HSE06//r²SCAN+rVV10 gives the reaction 1/2 O2(g) → O(surface) on InP (110) surface, bare before adsorption, with 16.3 × 10¹⁴ O atoms/cm² adsorbed (surface area of 1.47 nm² per cell) (remark: r2SCAN+rVV10 missed its lab check on metals; a rebuilt layer, which a real surface needn't reach) an average ΔE of reaction over the coverage range from zero to the present coverage of -2.94 eV and an average reaction energy from 12.2 per nm² to this coverage of -2.90 eV.
RPBE//r²SCAN+rVV10 gives the reaction HBr(g) → HBr(surface, split or whole) on originally adsorbate-free (001) facet of anatase TiO2 after an uptake of 7.0 HBr per nm² (surface area of 1.28 nm² per cell) (remark: not checked against measurements; a rebuilt layer, which a real surface needn't reach; the starting surface has a lower form) an average ΔE of reaction over the coverage range from zero to the present coverage of -0.60 eV and an average reaction energy from 5.5 per nm² to this coverage of -0.18 eV.
RPBE//r²SCAN+rVV10 predicts that the reaction I(g) → I(surface) on reconstructed clean C54-TiSi2(001) after adsorption of 3.8 I per nm² (surface area of 1.57 nm² per cell) (remark: not checked against measurements; a rebuilt layer, which a real surface needn't reach; r2SCAN+rVV10's magnetism here may be an artefact) has an average ΔE of reaction over the coverage range from zero to the present coverage of -2.47 eV.
RPBE//r²SCAN+rVV10 predicts that the reaction H(g) → H(surface) on Nb(110) + 4.3 H/nm² (adsorbed on the bare surface) (surface area of 0.92 nm² per cell) (remark: r2SCAN+rVV10 missed its lab check) has an average ΔE of reaction over the coverage range from zero to the present coverage of -3.12 eV.
r²SCAN+rVV10 predicts that the reaction H2O(g) → O(surface) + H2(g) on ZrN (100) surface, bare before adsorption, with 28.6 × 10¹⁴ O atoms/cm² adsorbed (surface area of 0.84 nm² per cell) (remark: not checked against measurements; a rebuilt layer, which a real surface needn't reach; its electronic state is in doubt; the slab may be too thin) has an average ΔE of reaction over the coverage range from zero to the present coverage of -0.89 eV.
RPBE//r²SCAN+rVV10 predicts that the reaction OH(surface) + 1/2 Br2(g) → Br(surface) + 1/2 O2(g) + 1/2 H2(g) on β-Si3N4(0001) with 6.0 OH and 6.0 NH per nm², after replacing 2.0 OH per nm² by Br (surface area of 1.50 nm² per cell) (remark: not checked against measurements; the starting surface has a lower form) has an average ΔE of reaction over the coverage range from zero to the present coverage of 2.23 eV.
HSE06//r²SCAN+rVV10 gives the reaction H(g) → H(surface) on hexagonal 4H-SiC(11-20), initially bare, with H adsorbed at 22.4 per nm² (surface area of 1.07 nm² per cell) (remark: r2SCAN+rVV10 missed its lab check on metals; a rebuilt layer, which a real surface needn't reach) an average ΔE of reaction over the coverage range from zero to the present coverage of -3.09 eV.
RPBE//r²SCAN+rVV10 predicts that the reaction 1/2 F2(g) → F(surface) on W(100) + 15.0 F/nm² (adsorbed on the bare surface) (surface area of 0.80 nm² per cell) (remark: r2SCAN+rVV10 missed its lab check; r2SCAN+rVV10's magnetism here may be an artefact) has an average ΔE of reaction over the coverage range from zero to the present coverage of -3.79 eV and an average reaction energy from 10.0 per nm² to this coverage of -2.83 eV.
RPBE//r²SCAN+rVV10 predicts that the reaction O(g) → O(surface) on Ir(111) + 15.7 O/nm² (adsorbed on the bare surface) (surface area of 0.76 nm² per cell) (remark: r2SCAN+rVV10 missed its lab check; a rebuilt layer, which a real surface needn't reach) has an average ΔE of reaction over the coverage range from zero to the present coverage of -3.67 eV.
(RPA+rSE)@PBEsol//r²SCAN+rVV10 predicts that the reaction OH(surface) + HCl(g) → Cl(surface) + H2O(g) on Ge(100)-(2×1):H,OH (one OH and one H per dimer, every OH on the same side of the row) after substituting Cl for 0.8 OH per nm² (surface area of 1.28 nm² per cell) (remark: r2SCAN+rVV10 missed its lab check on metals) has an average ΔE of reaction over the coverage range from zero to the present coverage of -0.53 eV.
rev-vdW-DF2//r²SCAN+rVV10 gives the reaction HCl(g) → Cl(surface) + 1/2 H2(g) on Rh(111) + 8.0 Cl/nm² (adsorbed on the bare surface) (surface area of 0.75 nm² per cell) (remark: r2SCAN+rVV10 missed its lab check; r2SCAN+rVV10's magnetism here may be an artefact) an average ΔE of reaction over the coverage range from zero to the present coverage of -0.92 eV.
RPA@PBEsol//r²SCAN+rVV10 predicts that the reaction HCl(g) → HCl(surface, split or whole) on reconstructed hydroxylated tetragonal SrTiO3(001) with SrO termination, μ2-OH bridging two Sr plus lattice OH, after adsorption of 6.6 HCl/nm² (surface area of 1.21 nm² per cell) (remark: not checked against measurements; a rebuilt layer, which a real surface needn't reach) has an average ΔE of reaction over the coverage range from zero to the present coverage of -1.53 eV.